{"compound": "MoTaKO6", "space_group": "P4bm, No. 100", "method": "r2SCAN+rVV10", "mass per unit volume [g/cm^3]": 5.67, "ΔE vs. competing phases [meV per atom]": 52, "cohesive energy [eV atom⁻¹]": 6.13}